Calculated properties

| crystal | symmetry | system | method | formation energy per atom [eV/atom] | measured |
|---|---|---|---|---|---|
| CuSc2O4 | P2_1/c | - | r²SCAN+rVV10 | -2.98 | - |
| SbO2 (antimony dioxide) | P1 | no spin | r2SCAN meta-GGA | -1.40 | Sb2O4 (cervantite, Pna21): formation enthalpy -907.5 kJ/mol (298.15 K) |
| CoFeSe3 | Pmn2_1 | - | r²SCAN+rVV10 | -0.21 | - |
| CaCuMgVSe4 | Cmc21 | - | r2SCAN meta-GGA | -1.20 | - |
| SnNb2O5 | Pmmm | - | r²SCAN+rVV10 | -2.27 | - |
| B4C | Cm | - | r2SCAN meta-GGA | -0.13 | B4C (R-3m): formation enthalpy -71 kJ/mol (298 K) |
| Ca2BiO4 | Pbam | - | r2SCAN meta-GGA | -2.33 | - |
| LiCuPO3F | Pnma | - | HSE06 hybrid DFT | -2.02 | - |
| Fe9Ge | C2 | - | r2SCAN meta-GGA | 0.05 | - |
| Co3Si5 | R-3m | - | r2SCAN meta-GGA | -0.41 | - |
| Cu3RuO4 | P-1 | - | r²SCANh | -0.83 | - |
| LaYCo2Ni6B2 | P6/mmm | - | DFT (PBEsol) | -0.39 | - |
| Sr2YSnN3 | C2/m | - | r2SCAN meta-GGA | -1.01 | - |
| N2S3Cl | Pbca | - | HSE06+D3 | 0.33 | - |
| Sn2Nb2O5 | P2_1/c | - | r²SCAN+rVV10 | -2.19 | - |
| Zn3O2Se | P-62m | - | r²SCAN+rVV10 | -1.16 | - |
| NbPSe | R-3m | - | r²SCAN+rVV10 | -0.81 | - |
| Sr2Lu2O5 | Pbam | - | r2SCAN meta-GGA | -3.43 | - |
| ZrMoGa3 | Cmme | - | r2SCAN meta-GGA | -0.36 | - |
| AgGaSiO5 | P1 | - | r2SCAN meta-GGA | -1.76 | - |
| SrLaMo | Pbcm | - | r2SCAN meta-GGA | 0.07 | - |
| Mo3Te5 | P-1 | - | r²SCAN+rVV10 | -0.24 | - |
| LuMoO4F | P2_1/c | - | HSE06 hybrid DFT | -2.85 | - |
| ScGaN2 | Pnma | - | r2SCAN meta-GGA | -1.10 | - |
| La6Gd2O11 | P6_3/mmc | - | r2SCAN meta-GGA | -3.53 | - |
| ordered NiHf0.5Zr0.5S3 | P3m1 | - | r²SCAN+rVV10 | -1.21 | - |
| YAgTa2Te6 | Cm | - | r²SCAN+rVV10 | -0.53 | - |
| VWSi2 | P21/m | - | r2SCAN meta-GGA | -0.25 | - |
| BiNi2TiO6 | P212121 | - | r²SCAN+U+rVV10 | -1.79 | - |
| Ti5B9C | Amm2 | - | r2SCAN meta-GGA | -1.01 | - |
| La2PdIrO6 | Pnma | - | r2SCAN meta-GGA | -2.22 | - |
| Al2HfTe5 | P2_1/m | - | r²SCAN+rVV10 | -0.67 | - |